With HSE06 + spin-orbit coupling, we obtain for a Zn0.875Mg0.125O/ZnO heterostructure on ZnO(0001) an electron barrier from the first layer into the second of -0.178 eV, a calculated first layer's gap of 2.743 eV and a calculated second layer's gap of 2.472 eV.
With HSE06 + spin-orbit coupling, we obtain for a CdTe0.4375S0.5625/Ga0.625Al0.375Sb heterostructure on GaSb(110) (remark: this method failed a lab check: barrier for electrons) an electron barrier from the first layer into the second of 0.814 eV.
Calculations on a LaScO3/CaZrO3 heterostructure on LaScO3(001) with a dielectric-dependent hybrid + spin-orbit coupling (remark: this method failed a lab check: barrier for electrons) yield an electron barrier from the first layer into the second of -0.583 eV.
Calculations on an AlAs0.3125P0.5Sb0.1875/Ga0.5In0.5P heterostructure on GaAs(001) with HSE06 + spin-orbit coupling yield an electron barrier from the first layer into the second of 0.227 eV, a hole barrier from the first layer into the second of 0.106 eV, a calculated first layer's gap of 1.608 eV and a calculated second layer's gap of 1.940 eV.